Q: What does ωB97M-V//r²SCAN+rVV10 give for the reaction Zr(Me2amd)2* + 2 F* → Zr vacancy + ZrF2(Me2amd)2(g) (Me2amd = N,N'-dimethylacetamidinate) at a top Zr atom (originally bonded to 6 F; already out on the surface, 6.4 Å from its lattice site) on fluorinated m-ZrO2(-111) with 18.0 F/nm² (in a rebuilt form of the surface, 1.33 nm² cell) (remark: not checked against measurements; includes a rearrangement of the surface; the last uptake includes an O atom's return to its site; the surface has many rebuilt forms, and lower ones may exist; the surface is metastable, as it has a lower form)?
A: The energy cost of releasing the etch product from the surface into the gas phase is 4.03 eV.

Task: estimate the rev-vdW-DF2//r²SCAN+rVV10 result for the reaction AlBr2* + F* → Al vacancy + AlFBr2(g) at a top Al atom (originally bonded to 6 F) on α-AlF3(01-12) at its sixfold site (1.92 nm² cell) (remark: not checked against measurements; a state may be metastable).
Answer: energy cost of releasing the etch product from the surface into the gas phase 4.02 eV

Task: estimate the RPBE//r²SCAN+rVV10 result for the reaction Ga(Me2amd)* + 2 F* → Ga vacancy + GaF2(Me2amd)(g) (Me2amd = N,N'-dimethylacetamidinate) at a top Ga atom (originally bonded to 6 F) on GaF3(01-12) surface at a six-coordinate site (2.01 nm² cell) (remark: not checked against measurements).
Answer: energy cost of releasing the etch product from the surface into the gas phase 1.84 eV

Task: estimate the ωB97M-V//r²SCAN+rVV10 result for the reaction MgCl2(DME)* + 2 H* (on O) → Mg vacancy holding 2 H + MgCl2(DME)(g) (DME = 1,2-dimethoxyethane) at a top Mg atom (originally bonded to 5 O) on MgO(100) at zero adsorbate coverage (1.41 nm² cell) (remark: not checked against measurements; a state may be metastable).
Answer: energy cost of releasing the etch product from the surface into the gas phase 2.83 eV

Task: estimate the rev-vdW-DF2//r²SCAN+rVV10 result for the reaction Hf(acnac)3* + F* → Hf vacancy + HfF(acnac)3(g) (acnac = 4-iminopent-2-en-2-olate) at a top Hf atom (originally bonded to 6 F) on HfF4(100) (1.52 nm² cell) (remark: not checked against measurements; a state may be metastable).
Answer: energy cost of releasing the etch product from the surface into the gas phase 2.35 eV

Q: What does rev-vdW-DF2//r²SCAN+rVV10 give for the reaction GaCl3(CO)* + 3 H* (on O) → Ga vacancy holding 3 H + GaCl3(CO)(g) at a top Ga atom (originally bonded to 3 O) on bare (010) face of beta-phase Ga2O3 (1.37 nm² cell) (remark: not checked against measurements; a state may be metastable; the surface is metastable, as it has a lower form)?
A: The energy cost of releasing the etch product from the surface into the gas phase is 2.66 eV.

Q: What does HSE06-D3(BJ)//r²SCAN+rVV10 give for the reaction Zr(OiPr)2* + 2 F* → ZrF2(OiPr)2(g) at the added Zr atom (originally bonded to 6 F) on β-ZrF4(100) with one added ZrF4 unit (1.54 nm² cell) (remark: not checked against measurements; a state may be metastable)?
A: The energy cost of releasing the etch product from the surface into the gas phase is 2.37 eV.

Task: estimate the r²SCAN+rVV10 result for the reaction Pd(PEt3)* + 2 Cl* → Pd vacancy + PdCl2(PEt3)(g) at a top Pd atom (originally bonded to 4 Cl) on α-PdCl2 (110) (1.55 nm² cell) (remark: not checked against measurements).
Answer: energy cost of releasing the etch product from the surface into the gas phase 3.49 eV

Task: estimate the RPBE//r²SCAN+rVV10 result for the reaction La(CH3CN)2* + 3 F* → La vacancy + LaF3(CH3CN)2(g) at a top La atom (originally bonded to 9 F) on LaF3 (0001) (1.33 nm² cell) (remark: not checked against measurements; a state may be metastable).
Answer: energy cost of releasing the etch product from the surface into the gas phase 1.41 eV

Task: estimate the r²SCAN+rVV10 result for the reaction Hf(acac)* + 3 F* → Hf vacancy + HfF3(acac)(g) at a top Hf atom (originally bonded to 6 F) on amorphous HfOF2 (1.39 nm² cell) (remark: not checked against measurements; one site of one small amorphous model).
Answer: energy cost of releasing the etch product from the surface into the gas phase 3.28 eV

Task: estimate the RPBE//r²SCAN+rVV10 result for the reaction Al(OH)* + 2 F* → Al vacancy + AlF2(OH)(g) at a top Al atom (originally bonded to 3 F and 3 O) on fluorinated α-Al2O3(0001) with 10.2 F/nm² (in a rebuilt form of the surface, 1.37 nm² cell) (remark: not checked against measurements; the surface has many rebuilt forms, and lower ones may exist).
Answer: energy cost of releasing the etch product from the surface into the gas phase 3.32 eV

Task: estimate the ωB97M-V//r²SCAN+rVV10 result for the reaction In(OH)3* → In vacancy + In(OH)3(g) at a top In atom (originally bonded to 6 F) on InF3 (01-12) (1.17 nm² cell) (remark: not checked against measurements).
Answer: energy cost of releasing the etch product from the surface into the gas phase 5.44 eV

Q: What does RPBE//r²SCAN+rVV10 give for the reaction SnBr2* + 2 F* → Sn vacancy + SnF2Br2(g) at a top Sn atom (originally bonded to 6 F) on SnF4(001) (1.65 nm² cell) (remark: not checked against measurements; a state may be metastable)?
A: The energy cost of releasing the etch product from the surface into the gas phase is 0.07 eV.